[DFT (r2SCAN)] low-density amorphous InGaZnO4 (5.53 g/cm³), In atom (neighbours O at 2.08, 2.11, 2.12, 2.12 and 2.15 Å; nearest metal Zn at 3.05 Å; 4.89 Å from the defect) at an O vacancy holding one H (charge 0; as H on metal; the missing O was bonded to 1 In, 1 Ga and 1 Zn; nearest metals Ga at 1.7 Å, Zn at 2.2 Å, In at 2.6 Å, Zn at 3.1 Å and Zn at 3.5 Å) (remark: a learned potential made the glass; this form is never the stable one in HSE06): s contribution to the local spin moment in the PAW sphere = 0.001 electrons, p-projected spin density integrated over the atomic PAW sphere = -0.001 electrons, nd↑ − nd↓ in the atom's PAW sphere = 0.001 electrons